C11H11BrS3Si (P-1, no. 2); r²SCAN+rVV10; silicon electric field gradient (Vzz) 2.16 ×10²¹ V/m²; Si quadrupolar asymmetry parameter ηQ 0.17; bromine electric field gradient (Vzz) 76.7 ×10²¹ V/m²; Br quadrupolar asymmetry parameter ηQ 0.06; magnitude of CQ(Br) 573 MHz; highest nuclear quadrupole resonance frequency of bromine 287 MHz
MnCoAs (P-62m); r2SCAN meta-GGA; manganese electric field gradient (Vzz) -0.97 ×10²¹ V/m²; Mn quadrupolar asymmetry parameter ηQ 0.97; magnitude of CQ(Mn) 7.72 MHz; highest nuclear quadrupole resonance frequency of manganese 2.05 MHz; cobalt electric field gradient (Vzz) -2.37 ×10²¹ V/m²; Co quadrupolar asymmetry parameter ηQ 0.79